amorphous Al2O3 with 7.2 OH per nm², reaction Si3H8 → SiH(SiH3)2* + H*, 1.11 nm² cell / HSE06-D3(BJ)//r²SCAN+rVV10 (remark: r2SCAN+rVV10 missed its lab check on barriers; a higher saddle may lie on the way; one patch of a glass that a learned potential made; the slab has a lower form) / E_TS − E(separated reactants): 0.53 eV
amorphous SiO2 with 4.1 OH per nm², reaction O-[C3H9Si]* + AlMe2(OiPr) → O-AlMe(OiPr)* + [C3H9Si]Me (AlMe2(OiPr) = isopropoxodimethylaluminium) at a full inhibitor layer of (dimethylamino)trimethylsilane (bound by SiMe3(NMe2) + H* → SiC3H9* + C2H7N; 2.8 per nm²), less one molecule per cell,, 1.45 nm² cell / optB88-vdW//r²SCAN+rVV10 (remark: not checked against measurements; one patch of a glass that a learned potential made; the slab has a lower form) / E_TS − E(separated reactants): 0.49 eV / surface reaction barrier starting from the adsorbed state: 1.67 eV / reaction energy to the adsorbed products, relative to the separated reactants: -1.41 eV / reaction energy including product desorption, relative to the separated reactants: -1.27 eV